Calculated properties

When Sc2AlN3 (space group P-3m1) is calculated with r2SCAN meta-GGA, the V/N is 10.4 Å³/atom.
We ran DFT-LDA on Mg3Cd2O5 (space group Immm) (+3% biaxial strain in the (001) plane) and found that its V/N is 11.2 Å³/atom.